First-principles data

Crystal, Space group, Case, Theory, Remark, Result
a (111) superlattice of perovskite SrTiO3 and BaZrO3, -, "1 and 1 cation planes in turn, stress-free, space group P1, pseudocubic axes a ≤ b ≤ c, single domain at 0 K and fixed strain", LDA, the same calculation in r2SCAN+rVV10 missed its lab check; a very soft mode makes the permittivity uncertain normal to the layers; its symmetry isn't settled; omits the quantum motion that keeps real SrTiO3 non-polar, lowest eigenvalue of ε(0) 63.0; middle eigenvalue of ε_static 143; static relative permittivity εr (maximum principal value) 175
"Si3H8* + F* → SiH3SiH2SiH2* + HF* step on C54-structured TiSi2(131) with Si/Ti termination, Miller indices referred to axes a < b < c", -, -, harmonic transition-state theory on RPBE//rev-vdW-DF2, "only an estimate, as no saddle converged; further bonds break past the saddle", "200 °C forward rate constant per site at unit coverages, log10(k/s⁻¹) -6.6; 300 °C forward rate constant per site at unit coverages, log10(k/s⁻¹) -3.0; 400 °C forward rate constant per site at unit coverages, log10(k/s⁻¹) -0.5"
amorphous-phase CaMgSi2O6, -, "one He atom, at one cell's bottleneck, in a ring of 1 Ca, 2 Mg, 3 Si and 6 O atoms, centred 1.65 Å from the nearest atom of the undisturbed glass, closest contact He to Ca 2.12 Å", r2SCAN+rVV10, a learned potential made the glass; bonds of the glass change, "site-to-site jump distance across the barrier 4.0 angstrom; max. net displacement of a matrix atom in the diffusion jump 0.2 angstrom; diffusion barrier of that individual hop from its less stable site, with coarser settings 0.36 eV; migration energy Em for that individual jump from its deeper side, computed with coarser settings 0.74 eV"
bixbyite In2O3, "Ia-3, no. 206", "mercury dopant on an indium site, In site with O coordination number 6 and average bond distance 2.19 Å, supercell moment 1 μB for charge 0, 0 μB for charge -1", DD-r2SCAN + one-dimensional multiphonon theory with HSE06 coupling, "other routes probably dominate; such values missed their lab check badly, and real capture can be far faster", σn(T = 300 K) for direct multiphonon capture of an electron at a defect of charge 0 6.1e-21 cm²